Computed values

[HSE06 + one-dimensional multiphonon theory] 4H-carborundum, P-H pair (P_C–H_i), on the quasi-cubic site of C, net spin 1 μB at charge +1 and 0 μB at charge 0, in a metastable form at charge +1 (remark: one charge is never the lowest (negative U); near or past the s-wave limit, so it only shows fast capture; such values missed their lab check badly, and real capture can be far faster): σ_p (direct multiphonon, 300 K, q = 0) = 3.7e-14 cm², σ_p (direct multiphonon, 150 K, q = 0) = 5.3e-14 cm², σ_p (direct multiphonon, 450 K, q = 0) = 2.9e-14 cm², hole trapping coefficient at room temperature via direct multiphonon emission, trap charge state 0 prior to capture = 3.4e-07 cm³/s, E_a of the hole-capture cross-section σ_p(T) around 300 K (initial charge state q = 0) = -0.01 eV
[r²SCAN + one-dimensional multiphonon theory with HSE06 coupling] bixbyite diindium trioxide [Ia-3], Ru substituting for In, on the In site with 6 O neighbours at a mean 2.18 Å, net spin 3 μB at charge +2 and 2 μB at charge +1 (remark: from an extrapolated curve; other routes probably dominate; depends on where the coupling is taken; such values missed their lab check badly, and real capture can be far faster): direct MPE electron capture cross section at room temperature (initial charge +2) = 1.9e-14 cm²
[HISS + one-dimensional multiphonon theory with HSE06 coupling] ordered Hf0.5Zr0.5O2 [Pc], oxygen–zirconium divacancy (V_O–V_Zr), on the O site with 1 Hf + 2 Zr neighbours at a mean 2.11 Å, net spin 1 μB at charge +1 and 0 μB at charge 0, in a metastable form at charge +1 (remark: the host also self-traps holes; from an extrapolated curve; other routes probably dominate; such values missed their lab check badly, and real capture can be far faster): σ_p (direct multiphonon, 300 K, q = 0) = 8.4e-18 cm²
[HSE06 + one-dimensional multiphonon theory] InGaZnO4 [P2/m], Hf on In's site next to a vacancy of Ga, with its cations ordered, on the In site with 6 O neighbours at a mean 2.19 Å, net spin 3 μB at charge +3 and 2 μB at charge +2 (remark: the same atoms are lower as another defect; the spin is unsure; the carrier changes its orbital on the way; from an extrapolated curve; other routes probably dominate; such values missed their lab check badly, and real capture can be far faster): direct MPE electron capture cross section at room temperature (initial charge +3) = 4e-18 cm², direct MPE electron capture cross section at 150 K (initial charge +3) = 3.3e-19 cm², direct MPE electron capture cross section at 450 K (initial charge +3) = 2.5e-17 cm², electron capture coefficient C_n at room temperature by direct multiphonon capture, initial charge state +3 = 9.2e-11 cm³/s, thermal activation energy of σ_n near 300 K, electron capture at q = +3 = 0.12 eV
[r²SCAN + one-dimensional multiphonon theory with HSE06 coupling] zinc-blende InP [F-43m], In on P's site, net spin 1 μB at charge -1 and 0 μB at charge -2 (remark: one charge would lose its carrier to a band; depends on where the coupling is taken; such values missed their lab check badly, and real capture can be far faster): direct MPE electron capture cross section at room temperature (initial charge -1) = 3.1e-20 cm²
[DD-r²SCAN + one-dimensional multiphonon theory with HSE06 coupling] cubic cadmium(II) telluride, Pb substituting for Cd, net spin 1 μB at charge +1 and 0 μB at charge 0 (remark: other routes probably dominate; depends on where the coupling is taken; such values missed their lab check badly, and real capture can be far faster): σ_p (direct multiphonon, 300 K, q = 0) = 2.6e-20 cm²
[r²SCAN + one-dimensional multiphonon theory with HSE06 coupling] hexagonal boron nitride, C substituting for N, net spin 1 μB at charge 0 and 0 μB at charge -1 (remark: from an extrapolated curve; other routes probably dominate; such values missed their lab check badly, and real capture can be far faster): σ_p (direct multiphonon, 300 K, q = -1) = 3.1e-18 cm²
[r²SCAN + one-dimensional multiphonon theory with HSE06 coupling] sinoite (disilicon dinitride oxide), Cu substituting for Si, net spin 1 μB at charge -2 and 0 μB at charge -3 (remark: the repulsion is overstated; depends on where the coupling is taken; such values missed their lab check badly, and real capture can be far faster): direct MPE electron capture cross section at room temperature (initial charge -2) = 9.4e-21 cm²